Computed values

With r2SCAN+rVV10, we obtain for Ca and Ti co-doped wurtzite AlN (12.5% and 12.5% of cation sites, respectively) (cell and ions relaxed to zero stress, single Al$_{36}$Ca$_6$Ti$_6$N$_{48}$ SQS cell) a static permittivity perpendicular to c (at fixed strain) of 9.63 and a static permittivity along c (at fixed strain) of 11.61.
Calculations on Li and Zr co-doped wurtzite GaN (4.17% and 8.33% of cation sites, respectively) (cell and ions relaxed to zero stress, single Ga$_{42}$Zr$_4$Li$_2$N$_{48}$ SQS cell) with HSE06 (remark: not checked against measurements) yield a static permittivity perpendicular to c (at fixed strain) of 9.95 and a static permittivity along c (at fixed strain) of 11.61.
Calculations on ZnO (wurtzite), Mg content 50% of all cation sites, Mg in alternate (0001) layers only (fully relaxed Zn$_{24}$Mg$_{24}$O$_{48}$ supercell) with r²SCAN (remark: not checked against measurements) yield a static permittivity perpendicular to c (at fixed strain) of 6.97 and a static permittivity along c (at fixed strain) of 7.56.
Calculations on wurtzite AlN with Gd on 33.3% of the cation sites ((0001) film at 0% biaxial strain, one quasi-random Al32Gd16N48 cell) with r²SCAN (remark: not checked against measurements) yield a static permittivity perpendicular to c (at fixed strain) of 10.87 and a static permittivity along c (at fixed strain) of 13.88.
Calculations on Zn and Ti co-doped wurtzite AlN (16.7% and 16.7% of cation sites, respectively) (film orientation (0001), -3% biaxial strain, Al$_{32}$Zn$_8$Ti$_8$N$_{48}$ simulation cell, one quasi-random structure) with PBEsol (remark: not checked against measurements) yield a static permittivity perpendicular to c (at fixed strain) of 10.26 and a static permittivity along c (at fixed strain) of 11.97.
With LDA, we obtain for wurtzite Al0.67Sc0.33N with In on 16.7% of the cation sites (stress-free, one quasi-random Al24Sc16In8N48 cell) a static permittivity perpendicular to c (at fixed strain) of 10.32 and a static permittivity along c (at fixed strain) of 13.80.
With HSE06, we obtain for wurtzite AlN:In with 16.7% cation substitution and In columns running along the c axis (fully relaxed Al$_{40}$In$_8$N$_{48}$ supercell) a static permittivity perpendicular to c (at fixed strain) of 8.31 and a static permittivity along c (at fixed strain) of 9.78.
With r2SCAN+rVV10, we obtain for GaN in the wurtzite structure ((0001) epitaxial film, in-plane biaxial strain +2%) (remark: not checked against measurements) a static permittivity perpendicular to c (at fixed strain) of 10.20 and a static permittivity along c (at fixed strain) of 10.78.
With LDA, we obtain for wurtzite GaN with Sc on 25% of the cation sites ((0001) film at +2% biaxial strain, one quasi-random Ga36Sc12N48 cell) (remark: not checked against measurements) a static permittivity perpendicular to c (at fixed strain) of 11.16 and a static permittivity along c (at fixed strain) of 14.15.
Calculations on wurtzite GaN alloyed with In at 16.7% of the cation sites (cell and ions relaxed to zero stress, single Ga$_{40}$In$_8$N$_{48}$ SQS cell) with HSE06 (remark: not checked against measurements) yield a static permittivity perpendicular to c (at fixed strain) of 9.71 and a static permittivity along c (at fixed strain) of 10.82.
Calculations on wurtzite Al0.67Sc0.33N with Ge on 6.25% of the cation sites and compensating vacancies on 2.08% of the cation sites (stress-free, one quasi-random Al28Sc16Ge3N48 cell) with r²SCAN yield a static permittivity perpendicular to c (at fixed strain) of 9.73 and a static permittivity along c (at fixed strain) of 13.40.
Calculations on wz-Al$_{0.75}$Sc$_{0.25}$N with Hf and compensating vacancies on 12.5% and 4.17% of the cation lattice sites, respectively (cell and ions relaxed to zero stress, single Al$_{28}$Sc$_{12}$Hf$_6$N$_{48}$ SQS cell) with r²SCAN yield a static permittivity perpendicular to c (at fixed strain) of 9.95 and a static permittivity along c (at fixed strain) of 17.25.